First-principles data

PBEsol on HSE06 geometries gives a pair made of a substitutional Zr impurity at the Si site and a substitutional Zr impurity at the Si site in alpha-quartz SiO2 in P3_221 (charge -1, spin 1/2, about C1 symmetry, nucleus: Zr with 4 O at 1.97 to 1.99 Å, part of the defect and with the most spin) (remark: not checked against measurements; a lower, rearranged state exists) a quadrupolar coupling constant of ⁹¹Zr of 54.5 MHz.